Computed values

[ωB97M-V/SMD//B3LYP-D4] HF-mediated Si–N bond cleavage in the Si(NHSiH3)(NH2)2-NHSiH3 cluster model of SiN_x in water, associative attack at 1 molar etchant, with 3 more water molecules included explicitly (remark: this method missed its lab check; the change with temperature is unreliable; probably overstates the barrier, as another protonated group would leave first; ωB97M-V's Si-N barriers are far below those from measured etch rates): maximum Gibbs energy rise from the reactants or any minimum to a later transition state at 80 °C = 68.2 kJ mol⁻¹, log10 of the pseudo-first-order Eyring rate constant per bond in s⁻¹ at 80 °C and 1 mol/L etchant = 2.8
[ωB97M-V/SMD//B3LYP-D4] the aqueous cleavage of the Si-O bond of Si(OH)2F-OSiH3 (a cluster model of SiO2) by HF with H3PO4, 3 further explicit waters, etchant at 1 mol/L, its parts already together, associative path (remark: this method missed its lab check; the change with temperature is unreliable): maximum Gibbs energy rise from the reactants or any minimum to a later transition state at 80 °C = 57.7 kJ mol⁻¹, log10 of the Eyring rate constant per bond (s⁻¹) at 80 °C and 1 M preassociated etchant = 4.3, maximum Gibbs energy rise from the reactants or any minimum to a later transition state at 160 °C = 74.9 kJ mol⁻¹, log10 of the Eyring rate constant per bond (s⁻¹) at 160 °C and 1 M preassociated etchant = 3.9
[ωB97M-V/SMD//B3LYP-D4] the aqueous cleavage of the Si-N bond of Si(NH2)3-NHSi(NH2)3 (a cluster model of silicon nitride) by water (helped by H3PO4), 3 further explicit waters, etchant at 1 mol/L, associative path (remark: this method missed its lab check; the change with temperature is unreliable; probably overstates the barrier, as another protonated group would leave first; ωB97M-V's Si-N barriers are far below those from measured etch rates): largest free energy barrier at 80 °C measured from the reactants or any preceding on- or off-pathway minimum = 41.0 kJ mol⁻¹, log10 of the pseudo-first-order Eyring rate constant per bond in s⁻¹ at 80 °C and 1 mol/L etchant = 6.8, largest free energy barrier at 160 °C measured from the reactants or any preceding on- or off-pathway minimum = 40.4 kJ mol⁻¹, log10 of the pseudo-first-order Eyring rate constant per bond in s⁻¹ at 160 °C and 1 mol/L etchant = 8.1
[ωB97M-V/SMD//B3LYP-D4] cleavage of the Zr–O bond by aqueous HF2⁻ in the Zr(OH)3-OZr(OH)3 cluster model of ZrO2, pathway with the entering group first bound to the metal, at 1 M etchant with 3 more explicit waters (remark: this method missed its lab check; the change with temperature is unreliable; the metal has fewer neighbors than in many solids, so may react far more easily than its film; the metal may hold too few waters; ωB97M-V's barriers on metals are below measured ones; forms with a further bridge, which can be much lower, were left out): maximum Gibbs energy rise from the reactants or any minimum to a later transition state at 80 °C = 51.5 kJ mol⁻¹, log10 of the pseudo-first-order Eyring rate constant per bond in s⁻¹ at 80 °C and 1 mol/L etchant = 5.3
[ωB97M-V/SMD//B3LYP-D4] aqueous-phase reaction of OH⁻ with Si(OH)3-SiH3 (Si cluster model) that breaks the Si-Si bond, associative attack at 1 molar etchant, with 2 more water molecules included explicitly (remark: this method missed its lab check; the change with temperature is unreliable): maximum Gibbs energy rise from the reactants or any minimum to a later transition state at 80 °C = 47.1 kJ mol⁻¹, log10 of the pseudo-first-order Eyring rate constant per bond in s⁻¹ at 80 °C and 1 mol/L etchant = 5.9
[ωB97M-V/SMD//B3LYP-D4] Si nitride Si-N bond cleavage by H2PO4⁻ (Si(NHSiH3)2F-NHSiH3 cluster, aqueous phase), associative attack at 1 molar etchant, with 3 more water molecules included explicitly (remark: this method missed its lab check; the change with temperature is unreliable; ωB97M-V's Si-N barriers are far below those from measured etch rates): maximum Gibbs energy rise from the reactants or any minimum to a later transition state at 80 °C = 48.3 kJ mol⁻¹, log10 of the pseudo-first-order Eyring rate constant per bond in s⁻¹ at 80 °C and 1 mol/L etchant = 5.7, maximum Gibbs energy rise from the reactants or any minimum to a later transition state at 160 °C = 65.1 kJ mol⁻¹, log10 of the pseudo-first-order Eyring rate constant per bond in s⁻¹ at 160 °C and 1 mol/L etchant = 5.1
[ωB97M-V/SMD//B3LYP-D4] aqueous cleavage of the Sb-O bond of Sb(OH)2-OSb(OH)2 (a cluster model of the native oxide of a III-V compound of Sb) by acid hydrolysis with H3O⁺, associative attack at 1 molar etchant, with 3 more water molecules included explicitly (remark: this method missed its lab check; the change with temperature is unreliable; probably too high, as the hydronium must stay beside the bond): maximum Gibbs energy rise from the reactants or any minimum to a later transition state at 80 °C = 38.1 kJ mol⁻¹, log10 of the pseudo-first-order Eyring rate constant per bond in s⁻¹ at 80 °C and 1 mol/L etchant = 7.2, maximum Gibbs energy rise from the reactants or any minimum to a later transition state at 160 °C = 55.4 kJ mol⁻¹, log10 of the pseudo-first-order Eyring rate constant per bond in s⁻¹ at 160 °C and 1 mol/L etchant = 6.3
[ωB97M-V/SMD//B3LYP-D4] the aqueous cleavage of the Si-Si bond of SiH2(OH)-Si(SiH3)(GeH3)2 (a cluster model of SiGe) by HF, 3 further explicit waters, etchant at 1 mol/L, associative path (remark: this method missed its lab check; the change with temperature is unreliable): maximum Gibbs energy rise from the reactants or any minimum to a later transition state at 80 °C = 69.6 kJ mol⁻¹, log10 of the pseudo-first-order Eyring rate constant per bond in s⁻¹ at 80 °C and 1 mol/L etchant = 2.6
[ωB97M-V/SMD//B3LYP-D4] aqueous cleavage of the Si-O bond of Si(OSi(OH)3)2F-OSi(OH)3 (a cluster model of SiO2) by HF2⁻, associative attack at 1 molar etchant, with 3 more water molecules included explicitly (remark: this method missed its lab check; the change with temperature is unreliable): maximum Gibbs energy rise from the reactants or any minimum to a later transition state at 80 °C = 53.6 kJ mol⁻¹, log10 of the pseudo-first-order Eyring rate constant per bond in s⁻¹ at 80 °C and 1 mol/L etchant = 4.9
[ωB97M-V/SMD//B3LYP-D4] aqueous cleavage of the Ge-Ge bond of GeH3-GeH3 (a cluster model of germanium) by water, neat H₂O, direct path not via an adduct, 3 added explicit H₂O (remark: this method missed its lab check; the change with temperature is unreliable; rough, as its top isn't a saddle; ωB97M-V's barriers for Ge and SiGe are far above those from measured etch rates): maximum Gibbs energy rise from the reactants or any minimum to a later transition state at 80 °C = 172.6 kJ mol⁻¹, log10(k_Eyring/s⁻¹) per bond at 80 °C in pure water = -12.7, maximum Gibbs energy rise from the reactants or any minimum to a later transition state at 160 °C = 182.7 kJ mol⁻¹, log10(k_Eyring/s⁻¹) per bond at 160 °C in pure water = -9.1
[ωB97M-V/SMD//B3LYP-D4] Si–Si bond rupture on H₂O attack in aqueous medium (silicon represented by the cluster SiH2(OH)–SiH2F), associative route in pure H₂O, 3 explicit waters in addition to the reactants (remark: this method missed its lab check; the change with temperature is unreliable): maximum Gibbs energy rise from the reactants or any minimum to a later transition state at 80 °C = 109.2 kJ mol⁻¹, log10(k_Eyring/s⁻¹) per bond at 80 °C in pure water = -3.3, maximum Gibbs energy rise from the reactants or any minimum to a later transition state at 160 °C = 123.5 kJ mol⁻¹, log10(k_Eyring/s⁻¹) per bond at 160 °C in pure water = -1.9
[ωB97M-V/SMD//B3LYP-D4] the aqueous cleavage of the Si-H bond of Si(GeH3)(OH)2-H (a cluster model of SiGe) by OH⁻, 3 further explicit waters, etchant at 1 mol/L, associative path (remark: this method missed its lab check; the change with temperature is unreliable): maximum Gibbs energy rise from the reactants or any minimum to a later transition state at 80 °C = 48.2 kJ mol⁻¹, log10 of the pseudo-first-order Eyring rate constant per bond in s⁻¹ at 80 °C and 1 mol/L etchant = 5.7
[ωB97M-V/SMD//B3LYP-D4] H3O⁺-promoted hydrolysis of the Si–N bond of the Si3N4 model cluster Si(OH)3-NH2 in water, 1 further explicit water, etchant at 1 mol/L, associative path (remark: this method missed its lab check; the change with temperature is unreliable; with so few waters the separated reactants lie too high, so the etchant seems too reactive; ωB97M-V's Si-N barriers are far below those from measured etch rates): maximum Gibbs energy rise from the reactants or any minimum to a later transition state at 80 °C = 35.1 kJ mol⁻¹, log10 of the pseudo-first-order Eyring rate constant per bond in s⁻¹ at 80 °C and 1 mol/L etchant = 7.7, maximum Gibbs energy rise from the reactants or any minimum to a later transition state at 160 °C = 33.8 kJ mol⁻¹, log10 of the pseudo-first-order Eyring rate constant per bond in s⁻¹ at 160 °C and 1 mol/L etchant = 8.9
[ωB97M-V/SMD//B3LYP-D4] oxidation of the Si-Si bond in the silicon cluster model Si(SiH3)2(OH)-SiH3 by HOCl in aqueous solution, +3 explicit H2O, 1 M etchant, 1-step oxidation (remark: this method missed its lab check; the change with temperature is unreliable): maximum Gibbs energy rise from the reactants or any minimum to a later transition state at 80 °C = 86.9 kJ mol⁻¹, log10 of the pseudo-first-order Eyring rate constant per bond in s⁻¹ at 80 °C and 1 mol/L etchant = 0.0
[ωB97M-V/SMD//B3LYP-D4] rupture of the Ge–H bond in GeH(GeH3)2-H (a cluster representing germanium) on reaction with HF2⁻ in aqueous medium, 2 extra explicit H2O, [etchant] = 1 M, direct route, no adduct (remark: this method missed its lab check; the change with temperature is unreliable; ωB97M-V's barriers for Ge and SiGe are far above those from measured etch rates): maximum Gibbs energy rise from the reactants or any minimum to a later transition state at 80 °C = 141.2 kJ mol⁻¹, log10 of the pseudo-first-order Eyring rate constant per bond in s⁻¹ at 80 °C and 1 mol/L etchant = -8.0
[ωB97M-V/SMD//B3LYP-D4] H3PO4-induced Si–Si bond breaking in the water-solvated silicon model cluster SiH3-SiH3, 3 extra explicit H2O, [etchant] = 1 M, direct route, no adduct (remark: this method missed its lab check; the change with temperature is unreliable): maximum Gibbs energy rise from the reactants or any minimum to a later transition state at 80 °C = 142.2 kJ mol⁻¹, log10 of the pseudo-first-order Eyring rate constant per bond in s⁻¹ at 80 °C and 1 mol/L etchant = -8.2, maximum Gibbs energy rise from the reactants or any minimum to a later transition state at 160 °C = 156.4 kJ mol⁻¹, log10 of the pseudo-first-order Eyring rate constant per bond in s⁻¹ at 160 °C and 1 mol/L etchant = -5.9
[ωB97M-V/SMD//B3LYP-D4] aqueous cleavage of the Si-Si bond of SiH(OH)-SiH2 in the ring SiH(OH)(SiH2)3 (a cluster model of amorphous silicon) by OH⁻, associative attack at 1 molar etchant, with 3 more water molecules included explicitly (remark: this method missed its lab check; the change with temperature is unreliable): maximum Gibbs energy rise from the reactants or any minimum to a later transition state at 80 °C = 49.7 kJ mol⁻¹, log10 of the pseudo-first-order Eyring rate constant per bond in s⁻¹ at 80 °C and 1 mol/L etchant = 5.5
[ωB97M-V/SMD//B3LYP-D4] the aqueous cleavage of the Sc-O bond of ScF2(H2O)-OSc(OH)2(H2O) (a cluster model of Sc2O3) by acid hydrolysis with H3O⁺, 3 further explicit waters, etchant at 1 mol/L, hydrolysis (remark: this method missed its lab check; the change with temperature is unreliable; the metal has fewer neighbors than in many solids, so may react far more easily than its film; the metal may hold too few waters; ωB97M-V's barriers on metals are below measured ones; forms with a further bridge, which can be much lower, were left out): maximum Gibbs energy rise from the reactants or any minimum to a later transition state at 80 °C = 59.5 kJ mol⁻¹, log10 of the pseudo-first-order Eyring rate constant per bond in s⁻¹ at 80 °C and 1 mol/L etchant = 4.1, maximum Gibbs energy rise from the reactants or any minimum to a later transition state at 160 °C = 62.7 kJ mol⁻¹, log10 of the pseudo-first-order Eyring rate constant per bond in s⁻¹ at 160 °C and 1 mol/L etchant = 5.4
[ωB97M-V/SMD//B3LYP-D4] the aqueous cleavage of the B-O bond of B(OH)2-OSi(OH)3 (a cluster model of borosilicate glass) by H2O2 (keeping its O-O bond), 3 further explicit waters, etchant at 1 mol/L, associative path (remark: this method missed its lab check; the change with temperature is unreliable): maximum Gibbs energy rise from the reactants or any minimum to a later transition state at 80 °C = 70.2 kJ mol⁻¹, log10 of the pseudo-first-order Eyring rate constant per bond in s⁻¹ at 80 °C and 1 mol/L etchant = 2.5
[ωB97M-V/SMD//B3LYP-D4] wet-etch step in which aqueous F⁻ breaks the Ge-Si bond of the SiGe cluster model Ge(GeH3)(SiH3)(OH)-SiH3, 3 extra explicit H2O, [etchant] = 1 M, direct route, no adduct (remark: this method missed its lab check; the change with temperature is unreliable; rough, as its top isn't a saddle; ωB97M-V's barriers for Ge and SiGe are far above those from measured etch rates): maximum Gibbs energy rise from the reactants or any minimum to a later transition state at 80 °C = 151.1 kJ mol⁻¹, log10 of the pseudo-first-order Eyring rate constant per bond in s⁻¹ at 80 °C and 1 mol/L etchant = -9.5
[ωB97M-V/SMD//B3LYP-D4] the aqueous cleavage of the Si-O bond of SiF3-OSi(OH)2F (a cluster model of SiO2) by water, 3 further explicit waters, in pure water, associative path (remark: this method missed its lab check; the change with temperature is unreliable): maximum Gibbs energy rise from the reactants or any minimum to a later transition state at 80 °C = 30.7 kJ mol⁻¹, log10(k_Eyring/s⁻¹) per bond at 80 °C in pure water = 8.3, maximum Gibbs energy rise from the reactants or any minimum to a later transition state at 160 °C = 45.6 kJ mol⁻¹, log10(k_Eyring/s⁻¹) per bond at 160 °C in pure water = 7.5
[ωB97M-V/SMD//B3LYP-D4] aqueous cleavage of the Si-F bond of SiF3-F by HO2⁻ (keeping its O-O bond), associative attack at 1 molar etchant, with 3 more water molecules included explicitly (remark: this method missed its lab check; the change with temperature is unreliable): largest free energy barrier at 80 °C measured from the reactants or any preceding on- or off-pathway minimum = 67.2 kJ mol⁻¹, log10 of the pseudo-first-order Eyring rate constant per bond in s⁻¹ at 80 °C and 1 mol/L etchant = 2.9
[ωB97M-V/SMD//B3LYP-D4] H3O⁺-promoted hydrolysis of the Si–N bond of the Si3N4 model cluster Si(NHSiH3)2(OH)-NHSiH3 in water, associative attack at 1 molar etchant, with 3 more water molecules included explicitly (remark: this method missed its lab check; the change with temperature is unreliable; ωB97M-V's Si-N barriers are far below those from measured etch rates): maximum Gibbs energy rise from the reactants or any minimum to a later transition state at 80 °C = 58.2 kJ mol⁻¹, log10 of the pseudo-first-order Eyring rate constant per bond in s⁻¹ at 80 °C and 1 mol/L etchant = 4.3, maximum Gibbs energy rise from the reactants or any minimum to a later transition state at 160 °C = 73.8 kJ mol⁻¹, log10 of the pseudo-first-order Eyring rate constant per bond in s⁻¹ at 160 °C and 1 mol/L etchant = 4.1
[ωB97M-V/SMD//B3LYP-D4] breaking of the Al-N bond in a cluster model of AlN, Al(OH)2(H2O)-NHAl(OH)2(H2O), on reaction with HBr in the aqueous phase, with 3 extra waters treated explicitly, 1 mol L⁻¹ preassembled etchant, direct pathway involving no adduct (remark: this method missed its lab check; the change with temperature is unreliable; the metal has fewer neighbors than in many solids, so may react far more easily than its film; the metal may hold too few waters; ωB97M-V's barriers on metals are below measured ones; forms with a further bridge, which can be much lower, were left out): maximum Gibbs energy rise from the reactants or any minimum to a later transition state at 80 °C = 67.2 kJ mol⁻¹, log10 of the Eyring rate constant per bond (s⁻¹) at 80 °C and 1 M preassociated etchant = 2.9